First-principles data

compound  symmetry  method  cell volume per atom [Å3/atom]
Hf3Zr2Al  Cmmm  r2SCAN meta-GGA  21.4
Cu1 Pd3 Si4 Y2  No. 115  r2SCAN meta-GGA  16.8